Calculations on substitutional Cr on the Mn site (Cr_Mn) in MnNi₃S₄ (space group #215) (1 out of 4) with r²SCAN+rVV10 yield a substitution energy E_sub of -0.23 eV.

Calculations on substitutional Ga on the Ge site (Ga_Ge) (site 2 of 4) in La₂NiCuGe₄ (space group #5) (1 out of 16) with PET-OMat-S (machine-learned potential) yield a substitution energy E_sub of 0.17 eV.

Calculations on substitutional Cl on the F site (Cl_F) (site 1 of 2) in AgTaF₆ (space group #132) (1 out of 24) with PBEsol yield a substitution energy E_sub of 2.10 eV.

Calculations on La substituting for Sr in Sr2IrPt3Ge4 (space group C222) (1 in 6) with rMS-RPBEl (remark: doubtful: it includes the strain energy of another functional's geometry) yield a substitution energy E_sub of -1.14 eV.

With HSE06, we obtain for substitutional Ni on the Cu site (Ni_Cu) in SrYCuSeTe₂ (space group #63) (1 out of 6) (remark: doubtful: it includes the strain energy of another functional's geometry) a substitution energy E_sub of -0.06 eV.

With rVV10, we obtain for substitutional La on the Ca site (La_Ca) in CaAl₄ (space group #139) (1 out of 9) (remark: doubtful: it includes the strain energy of another functional's geometry) a substitution energy E_sub of -0.72 eV.

With r²SCAN+rVV10, we obtain for substitutional Ge on the Al site (Ge_Al) in Rh₃Al (space group #139) (1 out of 8) a substitution energy E_sub of 0.96 eV.

With rVV10, we obtain for substitutional Si on the Sb site (Si_Sb) (next to 3 Ag) in Ba₂AgAuSb₂ (space group #187) (1 out of 8) (remark: doubtful: it includes the strain energy of another functional's geometry) a substitution energy E_sub of 1.50 eV.

Calculations on substitutional Sb on the Al site (Sb_Al) (site 1 of 3) in WAl₅ (space group #182) (1 out of 30) with r²SCAN-L (remark: doubtful: it includes the strain energy of another functional's geometry) yield a substitution energy E_sub of 2.21 eV.

With PBEsol, we obtain for Tl substituting for Cd in Mg2CdSe2Te (space group Cm) (1 in 6) a substitution energy E_sub of 1.15 eV.

Calculations on substitutional La on the Nb site (La_Nb) in A15 Nb₃Sn (space group #223) (1 out of 24) with r²SCAN yield a substitution energy E_sub of 1.94 eV.

Calculations on substitutional Ag on the Pt site (Ag_Pt) (14-fold site) in CaSc₂Pt₃ (space group #123) (1 out of 12) with WC (remark: doubtful: it includes the strain energy of another functional's geometry) yield a substitution energy E_sub of 1.69 eV.